At the HLE16 level, Hg<sub>7</sub>CdS<sub>5</sub>Se<sub>3</sub> [P3m1] shows a m<sub>e</sub>* of 0.06 m0.

According to PBEsol, NiPt<sub>7</sub> [Fm-3m] (spins alternating (111) planes) has a magnetic moment per atom of 0.00 Bohr magnetons per atom.

At the PET-OMAD-S (machine-learned potential) level, GaV<sub>4</sub>B [P4/mcc] shows an atomic volume of 11.9 Å³ per atom.

According to PBEsol, AlIrFe<sub>6</sub> [R-3m] has a magnetic moment per atom of 1.81 Bohr magnetons per atom.

At the HSE06+D3(BJ) level, C<sub>22</sub>H<sub>18</sub>O<sub>2</sub> [P-1] (at 2 GPa) shows a calculated bandgap of 2.99 eV.

According to r²SCAN+D3(BJ), CH<sub>3</sub>N<sub>3</sub>O<sub>2</sub>Se [P-1] (at 8 GPa) (remark: without LO-TO splitting) has a highest phonon wavenumber at q = 0 (without LO–TO splitting) of 3251 1/cm.

At the PBEsol level, NbTiSb [I4mm] shows an enthalpy of formation of -0.38 eV/atom.

According to LDA, Kr (krypton) [P6<sub>3</sub>/mmc] (at 8 GPa) (remark: doubtful: it includes the strain energy of another functional's geometry) has an enthalpy relative to the fcc phase of -0.24 meV/atom.

At the HSE06+BSE level, GdOCl (gadolinium oxychloride) [P4/nmm] (-3% uniaxial strain along [001]) (remark: doubtful) shows a binding energy of the lowest zero-momentum exciton of 0.862 eV, a lowest bright exciton energy of 5.305 eV and an index of refraction at 589 nm (excitons included) of 2.033.

At the v2-sregTM level, Pt<sub>3</sub>ReY<sub>2</sub>Si<sub>4</sub> [P-4m2] (+3% biaxial strain in the (001) plane) shows a calculated bandgap of 0.00 eV.

According to HSE06, In3AuAl3Ge2 [P-62m] (remark: doubtful) has a DOS within ~0.2 eV of E<sub>F</sub> of 0.315 states/eV per atom.

According to LDA, InScTe<sub>2</sub> [P-3m1] has an enthalpy of formation of -0.81 eV/atom.